First-principles data

[r2SCAN meta-GGA] PtCoGe, film with its surfaces parallel to the (010) planes, about 9 Å thick (on the ordered crystal's own axes), with Ni for the outermost Co (remark: doubtful): work function = 4.95 eV
[DFT (PBEsol)] Sc3Zr(110) slab (No. 123), 4.5 Å film: work function = 3.20 eV
[HSE06 hybrid DFT] Sc6ZnTe2(10-10) slab (No. 189), 6.7 Å film: work function = 3.07 eV
[DFT-LDA] AuCuSnBi (P3m1), (11-20) surface, 4.4 Å film: work function = 4.56 eV
[vdW-DF] GaSnBi, film with its surfaces parallel to the (110) planes, about 12 Å thick, with Al for the outermost Ga: work function = 3.90 eV
[HSE03] RhNiP(10-10) slab (No. 189), 20.4 Å film: work function = 4.95 eV
[DFT (PBEsol)] TiNbSi(10-10) slab (No. 189), 11.7 Å film: work function = 4.20 eV
[r2SCAN meta-GGA] TiAl2(001) slab (No. 141), 12.1 Å film: work function = 4.35 eV